With r²SCAN, we obtain for interstitial O at the metastable form of the coincidence interface of tetragonal MoSi2(110) with O-terminated α-quartz SiO2(0001) (area per solute 1.59 nm², supercell with 9:7 surface cells, rotation angle 19°, in-plane strains in SiO2 of 4.4% and 4%) (remark: not checked against measurements; an idealized interface, with no sites tried inside the SiO2; the partner has distorted; the clean interface may be only metastable; the host has moments that may be an artifact; on the faces it's nearly two separate defects; the conductor would break within itself first; the fracture surfaces are metastable; the bare oxygen-rich face may have a lower form) a bulk-to-free-surface segregation energy of an interstitial solute, bulk MoSi2 to MoSi2 fracture surface (negative ⇒ segregation favoured) of -4.89 eV.